Relaxed structures from a DFT study of an O vacancy near the interface of GeO2 on Ge(001)

They can include metastable forms and reference structures, such as a clean host or a free molecule. Learned potentials proposed many of the starting structures, and made any amorphous part.

A reaction's end (Ge124H8O63), relaxed in r2SCAN:
195
Lattice="11.3532 0 0 0 11.3532 0 0.4811 -0.3806 28.5721" pbc="T T T"
O 5.056 4.867 0.06
H 4.423 9.244 0.077
O 5.939 0.4 0.619
O 3.193 2.864 0.79
O 8.586 8.277 0.798
H 11.126 5.477 1.041
Ge 7.259 1.369 1.321
Ge 2.071 7.497 1.309
Ge 9.782 9.505 1.304
Ge 1.977 1.702 1.394
Ge 4.316 4.074 1.464
Ge 3.897 9.21 1.494
Ge 10.179 4.404 1.572
Ge 7.436 7.145 1.6
Ge 2.978 5.668 2.727
Ge 0.21 8.43 2.653
Ge 3.055 11.223 2.673
Ge 8.655 11.224 2.667
Ge 0.205 2.79 2.751
Ge 5.925 2.808 2.795
Ge 5.755 8.383 2.859
Ge 8.71 5.643 3.016
Ge 4.492 1.29 4.133
Ge 10.107 1.299 4.097
Ge 1.536 9.917 4.136
Ge 1.581 4.235 4.179
Ge 10.209 7.08 4.249
Ge 7.212 9.889 4.163
Ge 7.258 4.186 4.301
Ge 4.417 6.933 4.274
Ge 3.035 2.756 5.523
Ge 0.135 -0.069 5.593
Ge 5.858 -0.068 5.637
Ge 8.717 2.719 5.591
Ge 2.97 8.45 5.566
Ge 8.688 8.49 5.569
Ge 0.204 5.614 5.661
Ge 5.821 5.561 5.707
Ge 7.288 1.337 7.045
Ge 1.586 1.365 6.962
Ge 10.11 4.169 7.019
Ge 7.278 7.049 6.998
Ge 4.407 9.852 7.004
Ge 10.076 9.876 7.041
Ge 4.4 4.128 7.064
Ge 1.605 7.035 7.058
Ge 2.982 -0.065 8.391
Ge 0.186 2.759 8.427
Ge 8.673 5.609 8.403
Ge 0.146 8.436 8.443
Ge 5.843 8.441 8.425
Ge 8.677 -0.074 8.484
Ge 5.85 2.736 8.458
Ge 3.005 5.591 8.47
Ge 4.394 1.323 9.843
Ge 7.264 4.204 9.832
Ge 1.584 9.865 9.826
Ge 10.127 1.347 9.867
Ge 1.577 4.166 9.884
Ge 4.444 7.018 9.864
Ge 10.068 7.008 9.857
Ge 7.238 9.849 9.883
Ge 8.703 2.808 11.231
Ge 3.013 8.465 11.246
Ge 5.77 -0.102 11.271
Ge 11.536 -0.102 11.271
Ge 3.011 2.741 11.298
Ge 5.842 5.583 11.281
Ge 11.485 5.588 11.268
Ge 8.657 8.422 11.3
Ge 7.209 1.398 12.55
Ge 1.571 7.042 12.615
Ge 1.613 1.277 12.713
Ge 4.418 4.184 12.722
Ge 10.096 4.178 12.728
Ge 7.219 7.001 12.723
Ge 10.114 9.843 12.695
Ge 4.37 9.858 12.763
Ge 8.605 -0.01 13.917
Ge 5.86 2.732 14.097
Ge 11.55 2.698 14.078
Ge 2.94 5.635 14.056
Ge 8.665 5.615 14.136
Ge 11.575 8.411 14.122
Ge 5.762 8.402 14.153
Ge 2.971 -0.103 14.273
Ge 10.057 1.27 15.4
Ge 7.275 9.893 15.354
Ge 7.271 4.146 15.53
Ge 1.601 4.155 15.463
Ge 10.156 6.981 15.534
Ge 4.513 1.307 15.607
Ge 4.233 7.047 15.6
Ge 1.538 9.788 15.75
Ge 9.138 8.941 16.574
Ge 10.853 10.762 16.743
Ge 8.962 2.915 16.827
Ge 5.626 5.449 16.766
Ge 5.987 -0.149 16.926
Ge 3.334 3.08 16.853
Ge 11.342 5.307 16.873
Ge 2.939 8.42 17.321
O 10.108 4.136 17.372
O 4.468 4.304 17.517
H 6.89 0.706 17.813
O 6.526 6.47 17.936
H 0.623 5.741 18.173
O 8.428 8.779 18.203
O 2.55 2.401 18.289
O 10.694 0.111 18.378
O 8.486 2.184 18.378
Ge 4.669 9.785 18.417
O 2.122 7.505 18.679
O 10.719 7.473 19.416
O 3.834 10.945 19.442
O 6.635 3.875 19.468
Ge 6.394 7.174 19.52
O 5.6 8.748 19.559
Ge 9.203 8.325 19.701
O 1.04 9.792 19.779
Ge 2.445 2.945 19.942
Ge 8.153 3.043 19.855
Ge 0.974 8.049 19.906
Ge 10.958 10.783 19.957
O 0.91 3.727 20.156
O 3.69 4.103 20.306
O 9.453 4.111 20.299
O 7.932 7.335 20.38
O 5.393 6.16 20.54
Ge 5.37 4.415 20.574
O 9.635 9.785 20.574
Ge 3.77 0.316 21.021
O 11.257 0.786 20.969
O 2.559 1.559 20.984
O 7.901 1.947 21.192
Ge 10.914 3.956 21.245
O 5.382 0.922 21.316
H 5.527 9.074 21.346
O 1.299 7.684 21.584
O 11.033 5.502 21.981
Ge 6.427 2.041 22.142
O 5.842 3.707 22.12
O 3.28 10.537 22.236
H 6.49 6.742 22.308
O 5.72 9.074 22.302
O 10.805 2.87 22.603
Ge 11.177 1.169 22.67
Ge 0.527 6.724 22.857
O 9.931 0.177 23.327
Ge 4.398 9.665 23.273
O 3.479 2.674 23.53
O 1.223 0.945 23.696
O 10.52 7.46 23.724
O 6.801 1.631 23.779
H 3.88 3.507 23.814
Ge 6.379 6.63 23.783
O 1.839 6.197 23.897
O 4.75 5.91 24.14
O 3.373 8.515 24.06
O 7.923 5.859 24.266
O 5.022 10.774 24.47
Ge 2.184 2.119 24.561
Ge 3.33 6.856 24.592
Ge 6.548 0.204 24.747
O 7.93 10.484 24.736
Ge 9.428 6.592 24.834
O 6.296 8.082 24.802
Ge 9.554 -0.209 24.997
O 1.226 3.492 25.02
O 10.412 5.253 25.32
O 10.616 9.85 25.495
H 9.589 0.978 25.934
O 2.926 1.318 25.917
O 8.87 7.708 26.095
Ge 11.511 4.228 26.166
O 3.166 6.805 26.336
Ge 7.143 8.001 26.334
O 6.427 0.786 26.399
O 1.804 10.029 26.616
O 10.558 2.966 26.931
O 11.802 7.658 26.939
Ge 11.546 9.389 26.88
Ge 2.682 0.09 27.108
O 6.435 6.591 27.105
O 6.797 9.411 27.299
O 1.139 5.045 27.367
Ge 1.829 6.673 27.478
O 8.201 4.38 27.614
Ge 5.958 10.938 27.57
O 4.218 10.827 27.657
Ge 9.403 3.247 28.244
Ge 6.989 5.458 28.328
O 10.789 9.915 28.375
O 1.763 0.74 28.451
O 8.62 1.683 28.517

A reaction's end (Ge124H8O63), relaxed in r2SCAN under constraints:
195
Lattice="11.3532 0 0 0 11.3532 0 0.4811 -0.3806 28.5721" pbc="T T T"
O 5.032 4.886 0.066
H 4.418 9.237 0.082
O 5.984 0.286 0.59
O 3.181 2.864 0.795
O 8.587 8.295 0.784
H 11.11 5.459 1.012
Ge 7.241 1.336 1.297
Ge 2.068 7.49 1.325
Ge 9.781 9.522 1.292
Ge 1.966 1.704 1.407
Ge 4.307 4.077 1.464
Ge 7.421 7.158 1.549
Ge 3.891 9.209 1.5
Ge 10.159 4.399 1.566
Ge 0.204 8.435 2.649
Ge 2.977 5.665 2.742
Ge 3.046 11.221 2.68
Ge 8.653 11.227 2.671
Ge 0.194 2.796 2.757
Ge 5.914 2.789 2.775
Ge 5.756 8.381 2.853
Ge 8.687 5.655 2.989
Ge 4.487 1.286 4.136
Ge 10.104 1.3 4.104
Ge 1.532 9.912 4.142
Ge 1.575 4.235 4.188
Ge 10.194 7.08 4.237
Ge 7.211 9.885 4.164
Ge 7.255 4.177 4.28
Ge 4.423 6.932 4.277
Ge 3.033 2.753 5.529
Ge 0.134 -0.071 5.601
Ge 5.857 -0.071 5.639
Ge 8.713 2.722 5.592
Ge 2.973 8.447 5.571
Ge 8.687 8.488 5.573
Ge 0.194 5.618 5.659
Ge 5.825 5.551 5.703
Ge 7.288 1.335 7.049
Ge 1.589 1.36 6.971
Ge 10.11 4.169 7.024
Ge 7.281 7.04 7.001
Ge 4.41 9.848 7.011
Ge 10.077 9.872 7.048
Ge 4.403 4.123 7.068
Ge 1.603 7.032 7.061
Ge 2.987 -0.07 8.403
Ge 0.191 2.759 8.433
Ge 8.677 5.606 8.414
Ge 5.849 8.434 8.431
Ge 8.68 -0.076 8.491
Ge 5.852 2.733 8.468
Ge 3.007 5.586 8.474
Ge 0.149 8.434 8.454
Ge 7.271 4.197 9.844
Ge 1.591 9.857 9.84
Ge 4.399 1.318 9.858
Ge 10.138 1.342 9.872
Ge 1.582 4.163 9.897
Ge 4.45 7.011 9.871
Ge 10.073 7.005 9.872
Ge 7.244 9.844 9.893
Ge 8.719 2.803 11.24
Ge 0.192 -0.105 11.284
Ge 5.778 -0.107 11.285
Ge 3.016 2.735 11.315
Ge 5.849 5.578 11.293
Ge 11.493 5.586 11.285
Ge 8.665 8.422 11.319
Ge 3.022 8.454 11.261
Ge 7.23 1.39 12.558
Ge 1.58 7.034 12.639
Ge 1.619 1.268 12.736
Ge 4.427 4.179 12.737
Ge 10.11 4.171 12.746
Ge 7.227 6.995 12.74
Ge 10.129 9.844 12.716
Ge 4.379 9.847 12.777
Ge 8.618 -0.013 13.942
Ge 5.891 2.732 14.1
Ge 11.558 2.689 14.107
Ge 2.942 5.618 14.082
Ge 0.243 8.418 14.148
Ge 8.683 5.614 14.152
Ge 5.769 8.392 14.174
Ge 2.983 -0.117 14.292
Ge 10.06 1.269 15.439
Ge 7.298 9.871 15.373
Ge 1.62 4.128 15.504
Ge 7.291 4.149 15.549
Ge 10.181 6.977 15.547
Ge 4.554 1.289 15.592
Ge 4.23 7.038 15.622
Ge 1.552 9.789 15.803
Ge 9.158 8.924 16.606
Ge 5.637 5.45 16.777
Ge 10.855 10.764 16.789
Ge 6.012 -0.166 16.938
Ge 8.971 2.928 16.87
Ge 3.39 3.042 16.853
Ge 11.364 5.306 16.896
O 10.101 4.169 17.4
Ge 2.938 8.388 17.383
O 4.502 4.283 17.529
H 6.906 0.689 17.838
O 6.502 6.531 17.936
H 0.644 5.754 18.192
O 8.436 8.737 18.231
O 2.723 2.248 18.288
O 10.645 0.132 18.414
O 8.487 2.252 18.442
Ge 4.686 9.774 18.439
O 2.14 7.476 18.759
O 3.881 10.963 19.448
O 6.649 3.977 19.511
Ge 6.384 7.154 19.549
O 10.711 7.43 19.477
Ge 9.206 8.301 19.737
O 5.625 8.771 19.653
O 1.008 9.773 19.679
Ge 2.47 2.843 19.905
Ge 8.166 3.147 19.902
O 0.822 3.389 19.936
Ge 0.963 8.044 19.955
Ge 10.952 10.773 19.975
O 3.627 4.096 20.276
O 9.474 4.216 20.361
O 7.901 7.357 20.444
O 5.294 6.182 20.506
Ge 5.305 4.436 20.572
O 9.63 9.773 20.598
Ge 3.857 0.29 21.043
O 11.331 0.718 21.025
O 2.656 1.536 21.048
Ge 11.012 3.908 21.145
H 5.697 9.115 21.149
O 7.921 2.049 21.241
O 5.472 0.869 21.366
O 11.688 5.396 21.671
O 1.193 7.874 21.68
O 5.761 3.707 22.11
Ge 6.433 2.082 22.169
O 5.893 9.229 22.156
O 3.446 10.401 22.183
H 6.461 8.477 22.446
O 10.838 2.89 22.551
Ge 11.23 1.194 22.699
Ge 0.5 6.691 22.815
O 9.971 0.245 23.389
O 10.276 7.168 23.436
Ge 4.456 9.589 23.353
Ge 6.245 6.408 23.488
O 3.522 2.78 23.609
O 1.307 0.983 23.68
O 6.784 1.684 23.814
H 3.869 3.65 23.877
O 3.409 8.366 23.892
O 1.663 6.305 24.059
O 4.574 5.684 24.192
O 7.783 5.666 24.241
O 5.067 10.755 24.465
Ge 2.213 2.181 24.586
Ge 3.285 6.756 24.624
O 6.135 7.985 24.619
Ge 9.262 6.446 24.728
O 7.929 10.497 24.664
Ge 6.576 0.244 24.764
Ge 9.563 -0.252 25.019
O 1.159 3.494 25.002
O 10.376 5.294 25.39
O 10.592 9.761 25.468
O 2.93 1.357 25.944
O 8.729 7.678 25.891
H 9.575 0.869 26.036
Ge 6.995 7.935 26.139
Ge 11.486 4.246 26.176
O 6.423 0.772 26.419
O 3.143 6.93 26.367
O 1.76 10.083 26.565
O 10.548 2.972 26.946
Ge 11.532 9.392 26.886
O 6.356 6.556 27.028
O 11.777 7.673 27.041
Ge 2.66 0.114 27.114
O 6.695 9.352 27.143
O 1.168 5.045 27.347
Ge 1.823 6.682 27.504
Ge 5.935 10.877 27.544
O 8.169 4.37 27.607
O 4.191 10.835 27.658
Ge 9.373 3.244 28.243
Ge 6.952 5.476 28.269
O 10.762 9.958 28.362
O 1.743 0.735 28.469
O 8.597 1.674 28.503

A reaction's end (Ge124H8O63), relaxed in r2SCAN:
195
Lattice="11.3532 0 0 0 11.3532 0 0.4811 -0.3806 28.5721" pbc="T T T"
O 5.055 4.848 0.059
H 4.426 9.226 0.08
O 5.94 0.37 0.616
O 3.188 2.851 0.79
O 8.58 8.26 0.793
H 11.119 5.465 1.05
Ge 7.249 1.352 1.321
Ge 2.064 7.489 1.313
Ge 9.774 9.496 1.287
Ge 1.975 1.687 1.397
Ge 4.311 4.061 1.464
Ge 3.896 9.199 1.496
Ge 10.174 4.39 1.58
Ge 7.431 7.132 1.601
Ge 0.202 8.426 2.648
Ge 2.974 5.657 2.728
Ge 3.054 11.211 2.678
Ge 8.652 11.212 2.664
Ge 0.203 2.777 2.755
Ge 5.918 2.795 2.795
Ge 5.751 8.371 2.863
Ge 8.705 5.632 3.02
Ge 4.489 1.28 4.138
Ge 10.102 1.288 4.099
Ge 1.531 9.908 4.138
Ge 1.578 4.225 4.182
Ge 10.205 7.074 4.249
Ge 7.211 9.878 4.165
Ge 7.252 4.174 4.302
Ge 4.412 6.922 4.277
Ge 3.033 2.747 5.527
Ge 8.713 2.709 5.594
Ge 2.966 8.441 5.569
Ge 8.686 8.481 5.573
Ge 0.131 11.275 5.597
Ge 5.857 11.276 5.639
Ge 0.201 5.608 5.662
Ge 5.817 5.551 5.71
Ge 7.285 1.329 7.05
Ge 1.583 1.357 6.966
Ge 10.107 4.163 7.021
Ge 7.275 7.04 7.001
Ge 4.403 9.844 7.006
Ge 10.073 9.868 7.046
Ge 4.397 4.119 7.069
Ge 1.601 7.027 7.063
Ge 2.979 -0.073 8.396
Ge 0.185 2.754 8.43
Ge 8.671 5.603 8.408
Ge 0.143 8.429 8.45
Ge 5.841 8.434 8.428
Ge 8.674 -0.081 8.489
Ge 5.847 2.729 8.464
Ge 3.003 5.583 8.474
Ge 4.39 1.316 9.85
Ge 7.262 4.198 9.838
Ge 1.581 9.858 9.833
Ge 10.128 1.342 9.868
Ge 1.573 4.162 9.891
Ge 4.442 7.011 9.868
Ge 10.064 7.003 9.865
Ge 7.234 9.843 9.888
Ge 8.706 2.804 11.232
Ge 5.767 -0.108 11.277
Ge 11.534 -0.106 11.277
Ge 3.007 2.735 11.306
Ge 5.84 5.579 11.287
Ge 11.483 5.586 11.277
Ge 8.653 8.419 11.31
Ge 3.011 8.457 11.252
Ge 7.214 1.392 12.547
Ge 1.568 7.038 12.628
Ge 1.608 1.272 12.723
Ge 4.415 4.181 12.728
Ge 10.095 4.174 12.735
Ge 7.214 6.998 12.733
Ge 10.111 9.844 12.705
Ge 4.367 9.85 12.769
Ge 8.6 -0.011 13.929
Ge 5.872 2.73 14.088
Ge 11.546 2.695 14.09
Ge 2.935 5.627 14.07
Ge 8.665 5.614 14.142
Ge 11.576 8.416 14.134
Ge 5.756 8.397 14.166
Ge 2.967 -0.112 14.279
Ge 10.048 1.274 15.416
Ge 7.272 9.888 15.366
Ge 1.598 4.144 15.483
Ge 7.271 4.146 15.534
Ge 10.156 6.982 15.538
Ge 4.528 1.299 15.585
Ge 4.221 7.045 15.615
Ge 1.531 9.793 15.775
Ge 9.135 8.937 16.588
Ge 8.96 2.927 16.848
Ge 3.357 3.059 16.834
Ge 5.623 5.447 16.768
Ge 10.84 10.769 16.764
Ge 5.983 -0.148 16.934
Ge 11.343 5.314 16.884
Ge 2.926 8.417 17.348
O 10.096 4.158 17.389
O 4.47 4.294 17.515
H 6.888 0.711 17.818
O 6.527 6.457 17.943
H 0.624 5.769 18.177
O 8.419 8.768 18.213
O 2.657 2.296 18.27
O 10.638 0.135 18.39
O 8.481 2.216 18.406
Ge 4.668 9.777 18.426
O 2.121 7.522 18.73
O 10.712 7.485 19.443
O 6.6 3.881 19.48
Ge 6.382 7.159 19.527
O 3.82 10.902 19.474
O 5.604 8.739 19.561
Ge 9.187 8.322 19.718
O 1.002 9.826 19.731
Ge 2.434 2.883 19.894
Ge 8.131 3.08 19.876
Ge 0.958 8.089 19.936
O 0.819 3.517 19.965
Ge 10.917 10.801 19.966
O 3.623 4.098 20.294
O 9.419 4.163 20.343
O 7.92 7.32 20.39
O 5.351 6.154 20.53
Ge 5.31 4.408 20.565
O 9.605 9.79 20.588
Ge 3.769 0.299 21.039
O 11.218 0.785 20.999
O 2.558 1.54 20.991
O 7.886 1.984 21.215
Ge 10.954 3.935 21.154
O 5.385 0.906 21.315
H 5.496 9.048 21.351
O 1.243 7.858 21.649
O 11.416 5.491 21.704
Ge 6.401 2.047 22.149
O 5.779 3.701 22.114
H 6.481 6.699 22.308
O 5.689 9.03 22.307
O 3.276 10.539 22.271
O 10.851 2.929 22.576
Ge 11.158 1.212 22.689
Ge 0.534 6.724 22.813
Ge 4.392 9.65 23.292
O 9.883 0.284 23.379
O 3.483 2.652 23.537
O 10.409 7.304 23.593
O 1.2 0.953 23.71
O 6.772 1.64 23.787
H 3.873 3.496 23.803
Ge 6.344 6.587 23.781
O 1.795 6.233 23.927
O 4.706 5.893 24.129
O 3.366 8.52 24.104
O 7.864 5.779 24.286
O 5.03 10.755 24.483
Ge 2.186 2.11 24.571
Ge 3.305 6.855 24.609
Ge 6.547 0.204 24.748
O 7.925 10.477 24.73
Ge 9.381 6.512 24.813
O 6.283 8.046 24.791
Ge 9.546 -0.221 25.024
O 1.249 3.493 25.044
O 10.393 5.205 25.316
O 10.621 9.816 25.449
O 2.926 1.297 25.92
H 9.577 0.9 26.039
O 8.86 7.67 26.051
Ge 11.507 4.206 26.177
Ge 7.137 7.975 26.319
O 6.43 0.773 26.405
O 3.16 6.773 26.352
O 1.794 10.014 26.611
O 10.559 2.94 26.941
O 11.797 7.641 26.922
Ge 11.536 9.369 26.856
Ge 2.681 0.068 27.109
O 6.433 6.573 27.106
O 6.803 9.391 27.282
O 1.112 5.037 27.386
Ge 1.816 6.66 27.487
O 8.204 4.368 27.617
O 4.218 10.798 27.649
Ge 5.959 10.914 27.565
Ge 9.401 3.23 28.251
Ge 6.987 5.441 28.33
O 10.759 9.896 28.342
O 1.765 0.714 28.457
O 8.612 1.67 28.521

A reaction's end (Ge124H8O63), relaxed in HSE06:
195
Lattice="11.3532 0 0 0 11.3532 0 0.4811 -0.3806 28.5721" pbc="T T T"
H 4.327 9.293 0.072
O 4.988 4.874 0.154
O 5.81 0.598 0.57
O 8.578 8.246 0.83
O 3.155 2.841 0.866
H 11.171 5.441 1.039
Ge 7.218 1.373 1.323
Ge 2.024 7.42 1.3
Ge 9.759 9.486 1.341
Ge 1.964 1.66 1.458
Ge 4.277 4.039 1.539
Ge 10.193 4.373 1.531
Ge 3.85 9.164 1.501
Ge 7.45 7.121 1.672
Ge 0.193 8.395 2.668
Ge 3.045 11.179 2.715
Ge 8.596 11.195 2.673
Ge 0.173 2.754 2.768
Ge 5.917 2.788 2.839
Ge 2.938 5.636 2.773
Ge 5.728 8.356 2.871
Ge 8.742 5.596 3.031
Ge 10.068 1.264 4.102
Ge 4.487 1.254 4.163
Ge 1.546 4.195 4.209
Ge 1.521 9.875 4.158
Ge 7.18 9.859 4.185
Ge 7.262 4.167 4.324
Ge 4.394 6.909 4.293
Ge 10.216 7.045 4.276
Ge 3.02 2.72 5.539
Ge 8.708 2.687 5.611
Ge 2.958 8.421 5.59
Ge 8.674 8.455 5.575
Ge 0.11 11.251 5.598
Ge 5.814 5.541 5.719
Ge 0.197 5.582 5.697
Ge 5.848 11.255 5.669
Ge 1.571 1.326 6.973
Ge 10.102 4.133 7.04
Ge 7.273 7.02 7.015
Ge 4.401 9.816 7.026
Ge 7.286 1.305 7.066
Ge 4.396 4.094 7.072
Ge 1.608 7 7.082
Ge 10.066 9.84 7.051
Ge 2.976 -0.099 8.401
Ge 0.183 2.724 8.443
Ge 8.669 5.576 8.416
Ge 5.843 8.41 8.444
Ge 8.678 -0.108 8.499
Ge 5.847 2.704 8.47
Ge 3.01 5.555 8.487
Ge 0.143 8.404 8.454
Ge 7.265 4.168 9.842
Ge 1.591 9.825 9.835
Ge 4.393 1.288 9.851
Ge 10.13 1.311 9.885
Ge 1.58 4.129 9.895
Ge 4.453 6.978 9.881
Ge 10.074 6.971 9.865
Ge 7.242 9.82 9.898
Ge 8.706 2.778 11.246
Ge 0.2 -0.136 11.275
Ge 5.775 -0.129 11.283
Ge 3.016 2.706 11.306
Ge 5.849 5.539 11.294
Ge 11.493 5.554 11.279
Ge 3.022 8.425 11.258
Ge 8.666 8.386 11.302
Ge 7.204 1.38 12.568
Ge 1.591 6.992 12.63
Ge 1.627 1.241 12.722
Ge 4.423 4.14 12.733
Ge 10.108 4.145 12.742
Ge 7.238 6.958 12.719
Ge 10.139 9.801 12.683
Ge 4.383 9.822 12.769
Ge 8.633 -0.044 13.88
Ge 5.849 2.702 14.133
Ge 11.571 2.668 14.087
Ge 2.959 5.582 14.079
Ge 8.682 5.588 14.148
Ge 0.244 8.374 14.119
Ge 5.784 8.35 14.139
Ge 2.996 -0.131 14.276
Ge 7.323 9.843 15.294
Ge 10.063 1.234 15.377
Ge 1.637 4.089 15.499
Ge 7.265 4.141 15.541
Ge 10.193 6.944 15.54
Ge 4.274 6.996 15.601
Ge 4.524 1.252 15.652
Ge 1.572 9.752 15.729
Ge 9.182 8.924 16.539
Ge 10.897 10.742 16.71
Ge 8.941 2.872 16.786
Ge 5.638 5.421 16.845
Ge 3.342 3.012 16.942
Ge 11.357 5.247 16.877
Ge 6.044 11.114 16.88
O 10.089 4.094 17.29
Ge 2.981 8.373 17.279
O 4.505 4.231 17.519
H 6.935 0.608 17.787
O 6.398 6.419 18.109
H 0.598 5.627 18.213
O 8.453 8.793 18.161
O 10.797 0.096 18.349
O 8.43 2.182 18.338
O 2.555 2.45 18.421
Ge 4.742 9.699 18.371
O 2.139 7.419 18.588
O 4.011 11.052 19.234
O 10.733 7.467 19.31
O 6.814 3.993 19.628
Ge 9.24 8.327 19.637
O 5.618 8.735 19.597
Ge 6.401 7.175 19.673
O 1.127 9.711 19.697
Ge 8.281 3.044 19.84
Ge 1.001 7.975 19.803
Ge 11.091 10.747 19.905
Ge 2.654 2.887 20.107
O 9.715 3.967 20.152
O 3.917 4.059 20.342
O 8.002 7.373 20.387
O 1.187 3.708 20.529
O 9.739 9.776 20.502
Ge 5.547 4.429 20.771
Ge 4.039 0.182 20.9
O 5.601 6.179 20.885
O 11.46 0.677 20.98
O 2.842 1.437 21.061
O 5.598 0.908 21.186
O 8.07 1.94 21.172
H 7.131 10.568 21.223
Ge 11.003 3.871 21.318
O 1.245 7.561 21.475
O 3.798 10.076 21.801
Ge 6.608 1.959 22.136
O 10.926 5.401 22.096
O 7.32 10.23 22.1
O 5.971 3.591 22.24
H 8.282 10.231 22.168
O 10.684 2.718 22.576
Ge 11.215 1.068 22.659
Ge 0.408 6.737 22.786
Ge 4.617 9.344 23.173
O 10.035 -0.029 23.279
O 3.356 2.846 23.611
O 10.4 7.568 23.557
O 1.252 0.972 23.704
O 7.634 6.571 23.672
Ge 6.028 7.352 23.727
O 6.988 1.531 23.757
O 1.665 6.31 23.918
H 3.881 3.546 24.01
O 4.651 6.211 23.987
O 3.237 8.658 24.052
O 5.102 10.774 24.079
Ge 6.598 0.078 24.631
Ge 2.063 2.235 24.6
Ge 9.183 6.769 24.569
Ge 3.158 6.991 24.558
O 7.99 10.388 24.78
O 0.946 3.538 24.883
Ge 9.588 -0.256 24.97
O 10.011 5.297 25.07
O 6.027 8.3 25.225
O 10.546 9.799 25.597
H 9.646 1.025 25.774
Ge 11.195 4.346 25.949
O 2.768 1.513 26.02
O 8.726 7.649 26.021
O 6.378 0.669 26.267
O 3.047 6.763 26.29
Ge 7.099 8.039 26.553
O 1.734 10.168 26.553
O 10.335 3.057 26.772
O 11.792 7.748 27.031
Ge 11.55 9.461 26.953
Ge 2.665 0.166 27.104
O 0.829 5.124 27.174
O 6.409 6.631 27.303
Ge 1.723 6.623 27.443
O 6.902 9.466 27.547
O 4.203 10.811 27.514
Ge 5.945 10.952 27.557
O 8.087 4.344 27.699
Ge 9.353 3.245 28.218
O 1.783 0.69 28.516
Ge 6.936 5.431 28.457
O 10.806 9.95 28.46
O 8.644 1.667 28.56
